Simulation summary

CoPt3 [I4/mmm, #139]; EAM (force field); incompressibility: 286 GPa
Co2BiO6 [P-31m, #162]; PET-OMat-S (machine-learned potential); incompressibility: 123 GPa
YGa2Sb [P4/mmm, #123]; SevenNet-l3i5 (machine-learned potential); incompressibility: 56 GPa
ScAu2Zn [Fm-3m, #225]; PBEsol; incompressibility: 127 GPa